First-principles data

Crystal  System  Method  r(Al-Ge), bond formed, in the product geometry [Å]  r(C-Ge), bond formed, in the product geometry [Å]
bare Ge(100), with buckled dimers (p(2×2))  reaction AlMe2(OiPr) → AlMe(OiPr)* + Me* (dissociative adsorption), 1.28 nm² cell  r2SCAN+rVV10  2.46  1.97